At the HSE06@PBE level, RbCNS [Pbcm, no. 57] (on the lattice of KCNS) shows a computed bandgap energy of 5.10 eV.

At the MVS level, C10H14O4Pt [P-1, no. 2] (remark: doubtful) shows a CBM effective mass of 2.63 mₑ.

According to DFT-PBEsol, CaLaGeSn [Amm2, no. 38] has a N(E) within ~0.2 eV of E_F of 0.661 states/eV per atom, an average Fermi velocity of 3.102 10⁵ m/s, a G_H of 32.91 GPa, a Young's modulus E in the Hill approximation of 82.67 GPa, a Voigt-Reuss-Hill Poisson ratio ν_VRH of 0.256 and a polycrystalline P-wave velocity of 4.249 km/s.

According to PET-OMAD-S (machine-learned potential), RhZrHf4 [P4/mmm, no. 123] has a formation energy from the elements of -0.27 eV atom⁻¹.